First-principles data

ordered Rb1.5K0.5S (P-4m2) was studied in BLYP, where its electron effective mass equals 0.35 mₑ.